Compound  Symmetry  Case  Method  Remark  Result
AlAs3In2  P21  -  DFT-HSE06  -  computed widest gap near the Fermi level 1.134 eV; computed gap between filled and empty levels 1.134 eV
Au2Cu2SnSb  I4mm  neutral Sn-on-Sb antisite, 30-atom cell, from the pure elements  DFT-HSE06  doubtful: it includes the strain energy of another functional's geometry  formation energy -0.13 eV
AlCuPt2  P4/mmm  -  SCAN  -  density of states within about 0.4 eV of the Fermi level 0.205 states/eV per atom
C2Si2U3  I4/mmm  neutral U vacancy (18-fold site), 35-atom cell  DFT-PBEsol  doubtful: the result may have an error that comes from the set-up or the analysis  mean outward shift of the defect site's first shell of neighbours 0.129 Å
rocksalt zirconium(IV) carbide  Fm-3m  Li on the Zr site, 1 in 16  PET-OMat-S (machine-learned potential)  -  substitution energy 5.62 eV
AgITe3  Pmna  Se on the Te site (3-fold site), 1 in 24  r2SCAN+D3(BJ)  doubtful: it includes the strain energy of another functional's geometry  substitution energy -0.02 eV
Al3As3Ga2Sb2  Imm2  -  DFT-HSE06  -  lattice constant a 4.157 Å; lattice constant b 4.160 Å; lattice constant c 29.32 Å; density 4.511 g/cm³; mean distance to the nearest neighbour 2.531 Å; shortest distance between two atoms 2.486 Å
Cd2HgS3  P63mc  neutral H interstitial defect, 36-atom cell, from the pure elements  DFT-PBEsol  -  formation energy 1.11 eV